Simulation summary

compound  space group  system  method  remark  result
bare C54-TiSi2(001)  -  Cl atom (bonded to Ta) of intact adsorbed TaCl5, coverage 0.64 per nm²  r2SCAN ΔSCF on r2SCAN+rVV10 geometries  not checked against measurements; the thin slab distorts; the surface is metastable, as it has a lower form; at best metastable, as a reacted form is lower  initial-state part of the Cl 2p3/2 shift (relative to Cl bonded to Ta in gaseous TaCl5, 2.27 Å from its heavy neighbour, after adding the adsorbate-free surface's work function) -3.33 eV
the reaction CH3C(O)O* → CH2C(O)O* + H* on Ru(10-11)  -  -  optB88-vdW//rev-vdW-DF2  the same calculation in rev-vdW-DF2 missed its lab check  activation energy from the adsorbed reactant 0.83 eV
wurtzite gallium nitride  P6₃mc  Pd interstitial  DFT (r2SCAN)  -  Pd–N nearest-neighbour bond length for charge +3 2.07 Å; Pd–N nearest-neighbour bond length for charge +2 2.09 Å; Pd–N nearest-neighbour bond length for charge +1 1.93 Å; Pd–N nearest-neighbour bond length for charge 0 2.01 Å
a-SiO₂ with a surface OH coverage of 4.1 per nm²  -  reaction [C2H3O2]* + AlMe3 → Me* + [C2H3O2]AlMe2 (AlMe3 = trimethylaluminium) at a full inhibitor layer of acetic acid (bound by AcOH + OH* → C2H3O2* + H2O; 3.4 per nm²), lateral cell area: 1.45 nm²  rev-vdW-DF2//r2SCAN+rVV10  not checked against measurements; from a constrained structure, not a true saddle; one patch of a glass that a learned potential made; the slab has a lower form  apparent barrier (transition state vs. separated reactants) 0.09 eV; activation barrier relative to the adsorbed state 1.16 eV
amorphous InZnO_x (In/Zn = 1/2)  -  metal with a share of the trapped electrons at an O vacancy (charge 0)  HSE06 on r2SCAN geometries  such values missed their lab check, which had only other elements; a learned potential made the glass; some sites may ionize in a larger cell; some sites aren't minima in HSE06; some sites include a lasting rearrangement of the glass  mean abs(C_Q) of ¹¹⁵In bonded to 5 O (3 sites) 158 MHz
amorphous GaZnO_x (Ga/Zn = 1/2)  -  Ga atom (neighbours O at 1.89, 1.93 and 2.00 Å; nearest metal Zn at 3.09 Å; 2.67 Å from the defect) with the most spin in its sphere at an O vacancy holding one H (charge 0; as H on metal; the missing O was bonded to 1 Ga and 3 Zn; nearest metals Zn at 1.7 Å, Zn at 1.9 Å, Zn at 2.3 Å, Ga at 2.7 Å and Zn at 3.3 Å)  DFT (r2SCAN)  a learned potential made the glass; this form is never the stable one in HSE06  s-like net spin within the atom's PAW radius 0.115 electrons; p-orbital spin population in the atom's PAW sphere 0.060 electrons; l = 2 spin population in the atom's PAW augmentation sphere 0.011 electrons
Si₀.₅Ge₀.₅(100)-(2×1) slab with one H adsorbed on each atom of the surface dimers  -  reaction Si-H* + SiHCl3 → Si-Cl* + SiH2Cl2, lateral cell area 1.22 nm², under 10 Pa of gas  transition-state theory on ωB97M-V//r2SCAN+rVV10  r2SCAN+rVV10 missed its lab check on sticking probabilities; one random arrangement of the alloy; with estimated vibrations  log10 of the net rate per site in s⁻¹ at 150 °C, for this reaction in the absence of competing ones -16.3; log10 of the net rate per site in s⁻¹ at 250 °C, for this reaction in the absence of competing ones -13.1; log10 of the net rate per site in s⁻¹ at 350 °C, for this reaction in the absence of competing ones -11.0; log10 of the net rate per site in s⁻¹ at 450 °C, for this reaction in the absence of competing ones -9.4
LuNiGe  Pnma  r2SCAN cell and atomic positions, with c > a > b  LAK + Boltzmann transport with a constant mean free path  the same calculation in r2SCAN missed its lab check; so anisotropic that a polycrystal's value can lie far from the mean  apparent Hall density at T = 295 K based on the magnitude of the average RH 2.31 ×10²² cm⁻³; carrier Hall mobility normalised to a mean free path of 1 nm at 295 K 1.67 cm²/(V s)
cluster of 3 Pd atoms on Si(111) with each top Si atom bonded to one CH₃  -  most stable isomer lying flat on the surface  r2SCAN+rVV10  may include a change of the surface itself; a lower flat form between the capping groups may have been missed; the flat form may be barely stable, or a saddle  shortest Pd-Pd internuclear distance in the cluster 2.68 Å; shortest bond length to surface H 1.95 Å; cluster charge by Bader (QTAIM) partitioning 0.02 e; net spin magnetization of the cluster by Hirshfeld partitioning 0.0 μB; E_adh, frozen free-cluster reference (positive = bound) 1.06 eV
clean TiO₂ anatase (101)  -  ordered monolayer of the alcohol C18H38O (R-OH → RO* + H*, R = octadecyl, H* on a surface anion), 3.45 molecules per square nanometre, with 2 in the computational cell  optB88-vdW on rev-vdW-DF2 geometries  not checked against measurements; protons moved, so the layer isn't quite the equation's product  SAM formation energy per molecule vs the unfunctionalized surface and gas-phase precursor (negative if exothermic) -3.10 eV
Mo thermal ALD process MoO₂Br₂/O₂/NH₃ on Mo(110)  -  doses: 10 Pa for 2 s then 100 Pa for 10 s then 100 Pa for 10 s, with 5 s purges  a mean-field microkinetic model on optB88-vdW//rev-vdW-DF2 (worse than guessing on published processes)  this model missed its lab check; saturation is unsure, as dense layers rebuild the surface; no growth of Mo, with solid MoO2 favoured; that may be false, as this functional puts deposition too far uphill  net Mo deposition per ALD cycle at 100 °C 0.00 atoms/nm²; net Mo deposition per ALD cycle at 200 °C 0.00 atoms/nm²; net Mo deposition per ALD cycle at 300 °C 0.00 atoms/nm²; net Mo deposition per ALD cycle at 400 °C 0.00 atoms/nm²
InGaZnO₄ (amorphous, low density, 5.24 g/cm³)  -  In atom (bonded to 5 O; 2.67 Å from the defect) at interstitial H (charge -1; as a hydroxyl; nearest metals Zn at 2.4 Å, In at 2.7 Å, Zn at 2.8 Å, In at 2.9 Å and In at 2.9 Å)  HSE06 on r2SCAN geometries  such values missed their lab check, which had only other elements; a learned potential made the glass; it may ionize in a larger cell; metals trap two of the electrons, and in HSE06 such forms are almost never as stable as charge +1  ¹¹⁵In nuclear quadrupole coupling constant (C_Q) -129 MHz
gaseous Si(OEt)⁻  -  triplet, anion of: ethoxosilicon  B2GP-PLYP-D3(BJ)//ωB97X-D3(BJ)  the singlet is spin-contaminated, so the true gap is probably about twice this  singlet–triplet electronic energy gap (ES − ET) 0.17 eV
the gas-phase reaction AlMe2Cl(OMe2) → AlMe2Cl + Me2O  -  -  CCSD(T)//PBE0-D3(BJ)  -  bond-breaking enthalpy at 298 K 103.5 kJ mol⁻¹
N-substituted SiGe (F-43m, 3.12% N occupancy on the Ge site, 7.3×10²⁰ cm⁻³)  -  periodically doped ordered alloy, neutral dopants in the 3m-symmetric configuration, cell held at the pristine r2SCAN size and shape, no spin-orbit interaction  TASK on r2SCAN geometries  not checked against measurements; one dopant per cell can't show mixed charge states  number of free charge carriers in the host bands per impurity atom 0.00
V_O defect in the Pt(111)–m-HfO₂(010)–Pt(111) sandwich  -  within the monoclinic HfO₂ layer, d = 7.1 Å from the electrode's outermost plane, interface 1, 3 Hf neighbours, 9.4×10¹³ cm^-2  LAK  one site in one model; includes a false magnetism of the electrode  charge state of the defect when the electrode sets the Fermi level 2 e; ΔN_Bader of the electrode due to the defect (positive for electrons gained) 0.86
2H-molybdenum disulfide  P6₃/mmc  I-for-S substitution  DD-RSH-CAM  this method missed its lab check on levels  ZPL for capture of a valence-band hole (initial charge state 0) 0.92 eV; relaxation energy for hole capture in charge state 0 0.15 eV; mean phonon energy of the q → q + 1 hole-capture transition with q = 0 28 meV; lower bound on the electron–phonon coupling strength (Huang–Rhys S) for hole capture at defect charge 0 5.5; classical hole capture barrier from the configuration coordinate diagram (initial charge 0) 0.95 eV; photoluminescence peak energy for radiative recombination of a valence-band hole with the defect in charge state 0 0.76 eV
HfZrO4  Pc  interstitial N, polar orthorhombic phase, Hf and Zr in alternate (001) planes, charge -2, spin 1/2, about C1 symmetry, nucleus: Zr with 1 N at 2.11 Å and 7 O at 2.14 to 2.61 Å, 2.11 Å from the atom with the most spin  r2SCAN on HSE06 geometries  this charge is never the stable one  ⁹¹Zr quadrupole coupling constant CQ 39.8 MHz; ∫(ρ↑ − ρ↓) dV over the atom's Voronoi cell -0.004 electrons
gas-phase reaction WF6 + Si(OSiH3)3 → WF5 + SiF(OSiH3)3  -  second reactant: a molecular model of an E′ centre, which is a threefold Si with an unpaired electron; surface modeled: silica  transition-state theory with Eckart tunneling on ωB97M-V//ωB97X-D3(BJ)  not checked against measurements; overstated, as the saddle lies below the reactants; strong spin-orbit coupling is left out  log10(k∞/k_coll) at 100 °C -4.3; log10(k∞/k_coll) at 200 °C -4.3; log10(k∞/k_coll) at 300 °C -4.3; log10(k∞/k_coll) at 400 °C -4.3
a free-standing (110) film of 6 cation layers cut from tetragonal (P42/nmc) ZrO2  -  indexed on a 3.6 × 3.6 × 5.2 Å cell, with 1 HF taken up on each face per 26 Å² cell  r2SCAN+rVV10  not checked against measurements; it may have no barrier to the lower form; only metastable  avg. bond length (cation layer no. 1 from the surface, top/bottom avg.) 2.124 Å; avg. bond length (cation layer no. 2 from the surface, top/bottom avg.) 2.175 Å; avg. bond length (cation layer no. 3 from the surface, top/bottom avg.) 2.153 Å
sphalerite-type AlN with B occupying 20.8% of the cation sublattice  -  zero external stress, random alloy modelled by one Al₃₈B₁₀N₄₈ SQS  r2SCAN+rVV10  not checked against measurements  ΔE relative to wurtzite 50.3 meV per formula unit
YAl₃N₄  Cm  Fe-for-Y substitution, atomically ordered alloy, growth limit most favourable to defect formation, iron and yttrium chemical potentials of 0 and -2.89 eV, respectively, measured from the elements  r2SCAN with HSE06 band edges  the host itself is unstable; the chemical potentials are unsure; not checked against measurements  defect formation energy of the +2 charge state for EF at the valence band edge -2.61 eV; defect formation energy of the +1 charge state for EF at the valence band edge -2.13 eV; defect formation energy of the 0 charge state for EF at the valence band edge -1.01 eV; defect formation energy of the -1 charge state for EF at the valence band edge 2.21 eV; defect formation energy of the -2 charge state for EF at the valence band edge 6.71 eV; ΔHf (EF = E_VBM + Eg/2) -1.01 eV
CH₃C(O)CHC(CH₂)O_ad → CH₃C(O)CHCCH₂_ad + O_ad on IrSi (011) (Si-terminated, axes b < a < c)  -  -  harmonic transition-state theory on r2SCAN+rVV10//rev-vdW-DF2  the same calculation in rev-vdW-DF2 missed its lab check on barriers  log₁₀ of the forward rate constant kf (s⁻¹) at 200 °C -2.3; log₁₀ of the forward rate constant kf (s⁻¹) at 300 °C 0.6; log₁₀ of the forward rate constant kf (s⁻¹) at 400 °C 2.7; log10 of the reverse rate coefficient in s⁻¹ per surface site at 300 °C, for unit coverages of the reacting species 9.5
wurtzite AlN with La on 8.33% of the cation sites  -  (0001) film at -2% biaxial strain, one quasi-random Al44La4N48 cell, uniform polarization reversal through the layered hexagonal structure  HSE06 on r2SCAN+rVV10 geometries  -  computed E_gap (at the transition state) 3.56 eV